Calculated properties

| crystal | space group | case | theory | remark | result |
|---|---|---|---|---|---|
| Ge dangling bond with two Ge and one O back bonds near the Ge(001)/GeO2 interface | - | z = 0.8 Å into Ge, with z = 0 at interface 1 | r2SCAN | one site in one model; shallow levels aren't counted | stable charge with the Fermi level at the VBM of Ge 0.00 e; stable charge with the Fermi level at the CBM of Ge -1 e |
| amorphous ternary oxide containing indium and zinc in a mole ratio of 1 to 1 | - | O atom (bonded to 2 In and 2 Zn; 3.70 Å from the defect) at an O vacancy (charge 0; the missing O was bonded to 3 In; nearest metals In at 1.8 Å, In at 1.9 Å, In at 2.7 Å, Zn at 3.0 Å and Zn at 3.3 Å) | r2SCAN | not checked against measurements; a learned potential made the glass; with the core hole its sign may differ | initial-state O 1s binding-energy shift (relative to its element's mean in the defect-free film) 0.22 eV; initial-state O 1s binding-energy shift (relative to the same atom without the defect) -0.08 eV |
| gaseous Ge(OMe)3 | - | name: trimethoxogermanium | ωB97X-D3(BJ) | - | Hirshfeld charge on the Ge atom 0.48 e; Hirshfeld charge on each methoxo ligand -0.16 e; Hirshfeld spin population on the Ge atom 0.60; Hirshfeld spin population on each methoxo ligand 0.13 |
| TaSi2 | P6222 | Mg on Ta's site | PBEsol on r2SCAN geometries | not checked against measurements | solution energy (against bulk Mg and bulk Ta) 2.64 eV |
| elementary step CHCHC* → CCHC* + H* on CH3C-covered Rh(111) with 4.0 preadsorbed CH3C per nm² | - | A = 1.01 nm² | optB88-vdW//rev-vdW-DF2 | not checked against measurements | reaction energy (each species adsorbed separately) 0.16 eV |
| beta-silicon nitride | - | In_Si, q = -3, In relaxed off-site to a vacancy–interstitial-like geometry, no electron–phonon scattering, defect density 1e20 cm⁻³, isotropic average | r2SCAN + T-matrix and Boltzmann transport | this method missed its lab check on dopants that give free carriers; the defect's scattering is probably a little low; this method makes the pure crystal's conductivity far too high; a defect's relative effect may be much too large | reduction of the lattice thermal conductivity at 300 K 71 % |
| amorphous Al2SiO5 | - | reaction Si-O + NH3 → Si-NH2 + H-O of one molecule with one Si-O bond, at one 1.57 Å bond picked as typical, with the attacked Si bonded to 4 O, and the leaving O to 1 Si and 1 Al at an angle of 162° to the bond | transition-state theory on r2SCAN+rVV10 | not checked against measurements; a learned potential made the glass; other bonds change too; may be several orders of magnitude too high; the search is unsure in glasses with a metal; the attacked bond doesn't fully break; no tunnelling or back reaction | log10 of the rate per bond in s⁻¹ (in equilibrium with the gas at 1 bar, 25 °C) -50.0 |
| perovskite CaTiO3 with 2 Ca replaced by La and 2 Ti by Sc in a supercell of 8 formula units | - | single stress-free SQS, space group P1, pseudocubic axes a ≤ b ≤ c, single-domain response at 0 K and constant strain | PBEsol | the same calculation in r2SCAN+rVV10 missed its lab check; the perovskite cell's tilts and polarity may come from its cation order; functionals disagree on how polar it is; the cell is polar, so this may be a frozen ferroelectric's response; r2SCAN+rVV10 overestimates undoped CaTiO3's permittivity | mean static permittivity 124; static permittivity along a 231; static permittivity along b 84.2; static permittivity along c 58.3 |
| disordered RuO2 layer on Ru(0001), with 3.8 OH per nm² (a model of ruthenium's native oxide) | - | MoCl5 adsorbed on a full inhibitor layer of acetic acid (bound by AcOH + OH* → C2H3O2* + H2O; 3.8 per nm²), A = 1.57 nm², P = 10 Pa | transition-state theory on r2SCAN+rVV10 | not checked against measurements; its electronic state is in doubt; one patch of a glass that a learned potential made; with estimated vibrations | log10 of the equilibrium fractional coverage by the intact molecule, ignoring reactions (400 °C) -4.0 |
| CCH2OH on Ru(0001) | - | - | optB88-vdW//rev-vdW-DF2 | the same calculation in rev-vdW-DF2 missed its lab check | formation energy (against CH4(g), H2O(g) and H2(g)) 1.71 eV |
| CH3CH(CH2)CH3 transfer from adsorbed Al(CH3CH(CH2)CH3)2I to the Al-terminated Al3Ti(110) surface to leave adsorbed Al(CH3CH(CH2)CH3)I | - | - | optB88-vdW//rev-vdW-DF2 | the same calculation in rev-vdW-DF2 missed its lab check; no saddle, as the path falls straight to the products; the top lies below the separated reactants or products | energy of the proposed path's top above the adsorbed reactant -0.08 eV; energy of the proposed path's top relative to the gas-phase reactant -1.58 eV |
| a-Al2O3 (7.2 OH/nm²) | - | hexanethiol adsorbed, supercell area of 1.11 nm² | rev-vdW-DF2//r2SCAN+rVV10 | not checked against measurements; crowded by its periodic images; one patch of a glass that a learned potential made; the slab has a lower form | molecular adsorption energy (negative if bound) -1.08 eV |